First-principles data

formula & space group & case & functional & remark & result \\
\hline
O_i in a-In-Ga-Zn-O (In:Ga:Zn = 10:1:1) & - & where at net charge 0 the defect is a peroxide dumbbell, its two O ends bound to In at 2.18/2.26 Å and 2.16/2.22 Å respectively & DFT (r2SCAN) & a learned potential made the glass; not checked against measurements, and a related check on crystals missed; one site in one model & E(0/2-) - E_VBM 0.60 eV \\
β-silicon nitride & - & Cr_Si center, charge -2, spin 2, about Cs symmetry, nucleus: Si with 4 N at 1.66 to 1.75 Å, 3.11 Å from the atom with the most spin, mean of 2 alike & DD-PBE0 on HSE06 geometries & - & ∫(ρ↑ − ρ↓) dV over the atom's Voronoi cell 0.015 electrons \\
amorphous SiO2 with 4.1 OH per nm², carrying the product of Ru(chd)(CO)3 → Ru(chd)(CO)2* + CO & - & H2 adsorbed, in-plane cell area 1.45 nm² & transition-state theory on rev-vdW-DF2//r2SCAN+rVV10 & not checked against measurements; one patch of a glass that a learned potential made; the precursor's own reaction is doubtful; the slab has a lower form & 250 °C rate constant for desorption as the intact molecule, as log10(k/s⁻¹) 12.9; 350 °C rate constant for desorption as the intact molecule, as log10(k/s⁻¹) 12.8; 450 °C rate constant for desorption as the intact molecule, as log10(k/s⁻¹) 12.6 \\
amorphous phase of InGaZnO4 (3 K/ps quench) & - & Ga atom (bonded to 4 O; 3.47 Å from the defect) at an O vacancy holding one H (charge +1; as H on metal; the missing O was bonded to 3 In; nearest metals In at 1.9 Å, In at 2.2 Å, In at 2.3 Å, Ga at 2.9 Å and Ga at 3.5 Å) & DFT (r2SCAN) & such values missed their lab check; a learned potential made the glass & C_Q (e²qQ/h) of ⁷¹Ga 11.0 MHz; ηQ 0.47 \\
clean (110) face of InP & - & reaction Bi (adatom) + P (top layer) → Bi (top layer) + P (adatom) (an adatom's exchange into the top layer), in-plane supercell area 1.47 nm² & rev-vdW-DF2//r2SCAN+rVV10 & not checked against measurements; a lower path may exist & activation energy 1.26 eV; activation energy for the back reaction 0.68 eV \\
monoclinic hafnium oxide & - & Li_Hf center, total magnetic moment 0 μB for q = -1 and 1 μB for q = -2, metastable configuration at q = -2 & hybrid DFT (HSE06) & one charge is never the lowest (negative U) & mass-weighted atomic displacement between the relaxed -1 and -2 charge states 6.91 amu^½ Å; largest shift in atomic position between the relaxed -1 and -2 charge states 0.91 Å \\
*(CH3)3CNH → *(CH3)3CN + *H over Mo(321) & - & - & optB88-vdW//rev-vdW-DF2 & the same calculation in rev-vdW-DF2 missed its lab check & activation energy from the adsorbed reactant 0.93 eV \\
unpassivated silicon (100) in the p(2×2) tilted-dimer structure & - & N atom (in C9H17HfN2; bonded to 2 C and Hf, and to Si of the surface) of the adsorbed product of the step HfCp(NMe2)3 → Hf(C5H5)(NMe2)2* + NMe2*, θ = 0.85 nm⁻² & PBEsol ΔSCF on r2SCAN+rVV10 geometries & not checked against measurements; the product may have lower forms & N 1s BE shift with respect to N attached to 2 C and one Hf in the free CpHf(NMe2)3 molecule 1.32 eV \\
α-Al2O3 & R-3c & interstitial Rh, net spin 0 μB at charge +3 and 1 μB at charge +2, in a metastable form at charge +3 & hybrid DFT (HSE06) & such values missed their lab check & reorganisation energy λ for q = +3, starting at the q = +2 equilibrium geometry 1.62 eV; HR factor, q = +3, starting at the q = +2 geometry 20; effective mode energy in charge state +3, one-dimensional +3/+2 configuration coordinate 73 meV; reorganisation energy λ for q = +2, starting at the q = +3 equilibrium geometry 1.71 eV; HR factor, q = +2, starting at the q = +3 geometry 22; effective mode energy in charge state +2, one-dimensional +3/+2 configuration coordinate 70 meV \\
bare Ru(0001) & - & reaction CoCp(CO)2 → C7H4CoO2* + H* (by C-H scission; CoCp(CO)2 = dicarbonyl(cyclopentadienyl)cobalt) at a full inhibitor layer of butanethiol (bound by BuSH → C4H9S* + ½ H2; 5.7 per nm²), 1.57 nm² cell & r2SCAN+rVV10 & not checked against measurements; the inhibitors move aside, over an unknown barrier & reaction energy to the adsorbed products, relative to the separated reactants 1.80 eV \\
isolated system of one neutral scandium atom and one neutral cesium atom & - & projectile: Sc, target: Cs at rest, energy: lab frame, scattering: classical, potential: repulsive part, state: lowest found & scalar-relativistic r2SCAN & not checked against measurements & cross-section for nuclear stopping at an energy of 134 eV 256 eV Å²; cross-section for nuclear stopping at an energy of 401 eV 454 eV Å²; cross-section for nuclear stopping at an energy of 1338 eV 754 eV Å²; cross-section for nuclear stopping at an energy of 4015 eV 1140 eV Å² \\